Calculated properties

| Compound | Space group | System | Method | Remark | Result |
|---|---|---|---|---|---|
| mixed-dimer (2×4) reconstruction of clean InP(001) | - | neutral Sb atom on P's site, 2.77 nm² cell | RPBE//r2SCAN+rVV10 | r2SCAN+rVV10 missed its lab check | segregation energy from the seventh atomic layer to the top atomic layer (negative if favourable) -0.86 eV; segregation energy from the seventh atomic layer to the third atomic layer (negative if favourable) -0.33 eV; segregation energy from the seventh atomic layer to the fifth atomic layer (negative if favourable) -0.10 eV |
| Ag | Fm-3m | free-standing 1.16 nm thick (110) film, 8 atomic layers, 300 K, current along [1-10] | DFT-r2SCAN | not checked against measurements | G_ball/W 14.2 G₀/nm; ballistic conductance normalised to cross-sectional area 0.950 ×10¹⁵ S/m²; ballistic G/A as a fraction of the bulk value 1.05; conductivity relative to bulk at the same constant relaxation time 1.00 |
| molybdenum–thallium neutral-atom pair in isolation | - | lowest electronic state found, positive if the Tl end is positive | scalar-relativistic r2SCAN | - | dipole moment μ at an interatomic distance of 2.6 Å -0.79 D |
| Hf0.5Zr0.5O2 (polar orthorhombic Pca2₁) doped with Sm on 12.5% of the cation sublattice and charge-balanced by vacancies on 3.12% of O sites | - | stress-free, one quasi-random Hf14Zr14Sm4O62 cell, single domain, axis 1 the long one and 3 along the polarization as counted from fluorite | DFT (LDA) | not checked against measurements; the polar phase is strongly distorted; functionals disagree widely | piezoelectric strain coefficient d33 2.7 pm/V; d33,f (clamped film, along c) 2.72 pm/V |
| amorphous Si3N4 surface with 4.3 NH2 nm⁻² and 4.3 NH nm⁻² | - | reaction [C6H4S]H* + RuO4 → [C6H4S]ORuO2(OH)* at a full inhibitor layer of benzenethiol (bound by PhSH + NH2* → C6H5S* + NH3; 3.4 per nm²), 1.16 nm² cell, gas at 10 Pa | transition-state theory on optB88-vdW//r2SCAN+rVV10 | not checked against measurements; its edge-sharing tetrahedra may be unusually reactive; one patch of a glass that a learned potential made; the slab has a lower form; with estimated vibrations | Arrhenius activation energy referenced to the adsorbed state at 250 °C 0.67 eV; lg(k/s⁻¹) for the reaction starting from the adsorbed state, 250 °C 5.5; decadic logarithm of the reverse reaction rate constant, k in s⁻¹, at 250 °C -2.9; decadic logarithm of the reaction probability per incident molecule at 250 °C -6.8 |
| Ta(NtBu)(NEt2)3 adsorbed on bare Si(100), with buckled dimers (p(2×2)) | - | coverage 0.42 per nm², reacted: split into TaC12H29N3 (on Si) and C4H10N (on Si), 1 Ta-N bond opened | HSE06-D3//r2SCAN+rVV10 | the same calculation in r2SCAN+rVV10 missed its lab check; other products may be lower | energy of reactive adsorption from the gas phase, negative for exothermic adsorption -4.14 eV |
| Sn at the coincidence interface of Cu(111) with Ti-terminated TiN(111) | - | most stable interstitial site, one solute atom per 0.66 nm², matched at 4:3 surface cells, rotated by 30°, TiN strained by -2.4% and -2.4% | DFT-r2SCAN | not checked against measurements; an idealized interface, with no sites tried inside the TiN | E_seg relative to a substitutional site in bulk Cu (negative if bound) 0.94 eV |
| zinc blende Al0.75Sc0.25N doped with 8.33% Lu on the cation sites | - | stress-free, one quasi-random Al32Sc12Lu4N48 cell | HSE06 on r2SCAN+rVV10 geometries | not checked against measurements | energy relative to the wurtzite phase 122.5 meV per formula unit |
| clean Cu(111) vs. amorphous SiO2 with 4.1 OH/nm² | - | initial uptake of HfCl4 after the inhibitor CF3COOH (100 Pa; a full layer wherever it stays), precursor at 10 Pa | transition-state theory on r2SCAN+rVV10 (no better than guessing on published processes) | this method missed its lab check on sticking probabilities; first steps on ideal surfaces, not a film's selectivity; one patch of a glass that a learned potential made; the slab has a lower form; this approach missed its lab check on selectivity; uptake on Cu(111) is rough | log10 of the ratio of the uptake rate on Cu(111) to that on SiO2 at 150 °C -18.6; log10 of the ratio of the uptake rate on Cu(111) to that on SiO2 at 250 °C -15.7 |
| ZrN | Fm-3m | Al on N's site, rich limits set by the pure elements or spontaneous vacancies, ignoring other compounds | optB86b-vdW on r2SCAN geometries | not checked against measurements | solution energy of Al under Zr-rich conditions, relative to bulk Al 4.54 eV; solution energy of Al under N-rich conditions, relative to bulk Al 7.36 eV |
| aqueous [Ce(H2PO4)(H2O)8]³⁺ | - | tricapped trigonal prismatic, singlet, ligand bound by 1 phosphoryl O, protonated at phosphoryl O ×2; ligand, in any protonation state: phosphate | ωB97M-V/SMD//B3LYP-D4 with 12 explicit outer waters | - | sum of IAO charges on the outer-shell water molecules 0.90 e |
| the gas-phase dissociative electron attachment e⁻ + COF2 → CF2 + O⁻ | - | - | ωB97M-V//ωB97X-D3(BJ) | not checked against measurements | thermodynamic threshold (T = 0 K) 5.27 eV |